Computed values

We ran r2SCAN+rVV10 on the ordered Hf0.5Ti0.5Ni(100) surface in P21/m (9.5 Å thin film) and found that its D(E) averaged from about 0.2 eV below to about 0.2 eV above EF is 0.652 states/eV per atom.